Compound, Space group, Method, ε′(633 nm), Absorptive part ε_2 of the complex permittivity for 633 nm light
Li2Au, Pnma, r2SCAN, -12, 8.6